Computed values

According to r2SCAN, an O atom (bonded to 2 In and 1 Zn; 2.97 Å from the defect) at an O vacancy (charge +2; the missing O was bonded to 1 In, 2 Ga and 1 Zn; nearest metals Ga at 1.9 Å, Ga at 2.0 Å, Zn at 2.1 Å, In at 2.5 Å and Zn at 3.7 Å) in a-InGaZnO4 at a low density of 5.24 g/cm³ (remark: not checked against measurements; a learned potential made the glass; includes a lasting rearrangement of the glass; without the cell's charged background, about 0.2 eV higher per unit of positive charge; with the core hole its sign may differ) has an initial-state O 1s binding-energy shift (relative to its element's mean in the defect-free film) of -0.22 eV and an initial-state O 1s binding-energy shift (relative to the same atom without the defect) of 0.04 eV.